{"compound": "LiInO2", "space_group": "P3m1", "system": "on the lattice of LiTlO2", "method": "GGA-PBEsol", "mean nearest-neighbour (NN) spacing [Å]": 2.063, "average In-site bond length (6 nearest neighbors) [Å]": 2.246}
{"compound": "MoRuIrO₆", "space_group": "P3m1, trigonal", "system": "(0001) biaxial strain, ε∥ = +1%, ε⊥ = 0", "method": "r²SCAN", "mean nearest-neighbour (NN) spacing [Å]": 2.081, "minimum first-shell distance around O [Å]": 2.039, "longest center-to-vertex distance in the O coordination polyhedron [Å]": 2.485}
{"compound": "ordered Mg₀.₅Zn₀.₅Se", "space_group": "R3̄m, rhombohedral", "system": "(0001) biaxial strain, ε∥ = +2%, ε⊥ = 0", "method": "GGA-PBEsol", "mean nearest-neighbour (NN) spacing [Å]": 2.701, "minimum first-shell distance around Mg [Å]": 2.758, "longest center-to-vertex distance in the Mg coordination polyhedron [Å]": 2.758}
{"compound": "ordered Sn₀.₅Si₀.₁₂₅Ge₀.₃₇₅", "space_group": "Cm, monoclinic", "system": "uniaxially strained by +1% along [001], zero transverse strain", "method": "r²SCAN", "mean nearest-neighbour (NN) spacing [Å]": 2.547, "minimum first-shell distance around Sn [Å]": 2.627, "longest center-to-vertex distance in the Sn coordination polyhedron [Å]": 2.852}
{"compound": "MgHg2ZnTe4", "space_group": "P3m1", "system": "+2.25% shear strain between [11-20] and [0001]", "method": "HSE", "mean nearest-neighbour (NN) spacing [Å]": 2.765, "minimum first-shell distance around Te [Å]": 2.676, "longest center-to-vertex distance in the Te coordination polyhedron [Å]": 2.837}
{"compound": "Al₅GaSn", "space_group": "P4/mmm, tetragonal", "system": "using the Mg₅GaSn cell parameters", "method": "r²SCAN", "mean nearest-neighbour (NN) spacing [Å]": 2.883, "average distance from the Al site to its first coordination shell [Å]": 3.127}
{"compound": "Zr₂Ir", "space_group": "I4/mcm, tetragonal", "system": "[100], [001] shear strain component = +3%", "method": "r²SCAN", "mean nearest-neighbour (NN) spacing [Å]": 2.774, "minimum first-shell distance around Zr [Å]": 2.774, "longest center-to-vertex distance in the Zr coordination polyhedron [Å]": 3.735}
{"compound": "CdSbBr", "space_group": "P2₁/m, monoclinic", "system": "using the CdSbI cell parameters", "method": "rVV10", "mean nearest-neighbour (NN) spacing [Å]": 2.780, "average Br-site bond length (2 nearest neighbors) [Å]": 2.729}
{"compound": "CdAlSbSe", "space_group": "R3m, rhombohedral", "system": "using the CdAlSbS cell parameters", "method": "r²SCAN", "mean nearest-neighbour (NN) spacing [Å]": 2.509, "average distance from the Se site to its first coordination shell [Å]": 2.391}
{"compound": "SrPdH₄", "space_group": "Immm, orthorhombic", "system": "[001], [100] shear strain component = +1.5%", "method": "r²SCAN", "mean nearest-neighbour (NN) spacing [Å]": 1.807, "minimum first-shell distance around H [Å]": 1.632, "longest center-to-vertex distance in the H coordination polyhedron [Å]": 1.632}
{"compound": "CaPb₂SnTe₄", "space_group": "P2/m, monoclinic", "system": "uniaxially strained by +2.4% along [001], zero transverse strain", "method": "HSE", "mean nearest-neighbour (NN) spacing [Å]": 3.223, "minimum first-shell distance around Pb [Å]": 3.274, "longest center-to-vertex distance in the Pb coordination polyhedron [Å]": 3.319}
{"compound": "Sr2Zn2BiSbF2", "space_group": "P4mm", "system": "on the lattice of Ba2Zn2BiSbF2", "method": "r²SCAN", "mean nearest-neighbour (NN) spacing [Å]": 2.691, "average Sr-site bond length (4 nearest neighbors) [Å]": 2.583}
{"compound": "Ga₂AlP₂As", "space_group": "Cm, monoclinic", "system": "uniaxially strained by +1.6% along [100], zero transverse strain", "method": "r²SCAN", "mean nearest-neighbour (NN) spacing [Å]": 2.391, "minimum first-shell distance around Al [Å]": 2.369, "longest center-to-vertex distance in the Al coordination polyhedron [Å]": 2.437}
{"compound": "ordered Ge₀.₅Si₀.₅C", "space_group": "P4̄m2, tetragonal", "system": "(001) biaxial strain, ε∥ = +3%, ε⊥ = 0", "method": "r²SCAN", "mean nearest-neighbour (NN) spacing [Å]": 1.953, "minimum first-shell distance around Ge [Å]": 2.008, "longest center-to-vertex distance in the Ge coordination polyhedron [Å]": 2.008}
{"compound": "ordered Sr₀.₅Ca₁.₅Pb₃Ga", "space_group": "R3m, rhombohedral", "system": "using the SrCa₃Mg₆Ga₂ cell parameters", "method": "r²SCAN", "mean nearest-neighbour (NN) spacing [Å]": 3.184, "average Pb-site bond length (6 nearest neighbors) [Å]": 3.037}
{"compound": "Ti4ZrS5Se5", "space_group": "P3m1", "system": "on the lattice of Hf4ZrS5Se5", "method": "r²SCAN+D3(BJ)", "mean nearest-neighbour (NN) spacing [Å]": 2.542, "average Ti-site bond length (6 nearest neighbors) [Å]": 2.540}